DFT results

Compound	Space group	System	Theory	Result
Ta3NbCN3	Pm	-	DFT-HSE06	density of states within about 0.2 eV of the Fermi energy 0.354 states/eV per atom
Ag2GaBSe4	I-4	-	WC	calculated electronic band gap 0.74 eV
Au2CuSbS4	I-42m	-	r2SCAN+SOC	density of states within about 0.2 eV of the Fermi energy 0.348 states/eV per atom
Bi2Te5	C2/m	-	rVV10	mean atomic volume 36.7 Å³/atom
B3PAsSb	Cm	-	DFT-PBEsol	electron band mass 0.29 m0
VCr3	Immm	-	WC	density of states within about 0.2 eV of the Fermi energy 0.535 states/eV per atom; average Fermi velocity 5.364 10⁵ m/s
Ba3SrC8	C2	+3.6% shear strain between [100] and [010]	DFT-HSE06	average distance from each atom to its closest neighbor 1.795 Å; shortest C–neighbor distance in the first coordination shell 1.249 Å; first-shell C bond distance (max.) 1.252 Å
MgLaRhSi2	I-4m2	-	DFT-PBEsol	elastic stiffness c33 195.7 GPa; elastic stiffness c44 79.45 GPa; intraband plasma frequency ω_p (E ∥ c) 3.461 eV; ⟨ρλ⟩ (orientational average) 20.87 10⁻¹⁶ Ω m²; ρ_0λ within the basal plane 22.46 10⁻¹⁶ Ω m²; ρλ figure of merit for c-axis transport 18.28 10⁻¹⁶ Ω m²
ordered KLu2Ta0.5Nb0.5O6	Cm	-	DFT-PBEsol	transverse elastic wave velocity in the polycrystal 2.302 km/s; elastic-constant Debye temperature T_D 325.4 K
Sc3PtZn2	P-3m1	-	DFT-HSE06	E_f -0.77 eV atom⁻¹
In2Ga4AlAsSb6	Cm	-	DFT-r2SCAN	mean atomic volume 29.6 Å³/atom
Ta3Mo3Al2C4	P3m1	-	MS1	density of states within about 0.4 eV of the Fermi energy 0.555 states/eV per atom